r²SCAN+rVV10 predicts that 1L-WSe2/1L-GaS has a binding energy of 14.9 meV/Å², a spacing of 3.53 Å and an interface dipole of 0.0216 eV.
r²SCAN+rVV10 gives 1L-CaI2/1L-ZrSe2 a binding energy of 9.98 meV/Å², a spacing of 3.61 Å and an interface dipole of -0.134 eV.